First-principles data

- rhombohedral Zr$_{2}$Hf$_{2}$N$_{3}$ (space group R3m): r²SCAN+rVV10 calculated band gap 0.00 eV
- (1 1 0)-oriented tetragonal Al$_{3}$ZnNi$_{3}$Fe surface (space group P4mm), 6.2 Å film: DFT-PBE mean NN distance 2.449 angstrom, distance between the top and bottom atomic planes of the slab 4.471 angstrom, separation of the closest pair of atoms 2.384 angstrom
- (0 1 0)-oriented monoclinic PtIrSi$_{2}$ surface (space group P2$_{1}$/m), 8.9 Å film: DFT-PBEsol density of electronic states g(E) within roughly 0.2 eV on either side of the Fermi level 0.428 states/eV per atom
- rhombohedral Ge$_{2}$RhVTe$_{6}$ (space group R3): DFT (LDA) net magnetization 0.21 μ_B/atom
- (11$\bar{2}$0)-oriented trigonal Si$_{2}$GeSn surface (space group P3m1), 8.1 Å film, hydrogen-capped: DFT-PBEsol ionization energy 4.72 eV
- magnesium telluride, (10-10) film, about 7 Å thick, with Se for the outermost Te: DFT-PBE mean NN distance 2.825 angstrom, distance between the outermost atomic planes 5.412 angstrom, substituent–host nearest-neighbor distance in the film 2.778 angstrom
- cubic Ru$_{3}$Cu (space group Pm$\bar{3}$m): DFT-PBEsol atomic volume 13.0 Å3/atom
- Ru2P (space group Fm-3m), (111) surface, 12.7 Å film: DFT-r2SCAN E$_{surf}$ 1.90 J m⁻²
- trigonal Hf$_{2}$SSe$_{2}$Te (space group P3m1): r²SCAN+rVV10+SOC (remark: doubtful) density of electronic states g(E) within roughly 0.4 eV on either side of the Fermi level 0.128 states/eV per atom
- 2H-carborundum (space group P6$_{3}$mc), nitrogen replacing carbon, 1 in 18: DFT-HSE06 (remark: doubtful) total spin moment per cell 0.499 μB, largest atomic spin magnetic moment 0.013 μB
- GaN (space group R-3m), (11-20) surface, 9.4 Å film: DFT (LDA) calculated band gap 0.54 eV; vs lab value: bulk GaN (phase not stated): band gap = 3.4 eV (direct, approximate)
- hexagonal NbSeTe (space group P6$_{3}$mc), sheet, 1 layer: PBE+rVV10L density of electronic states g(E) within roughly 0.2 eV on either side of the Fermi level 1.036 states/eV per atom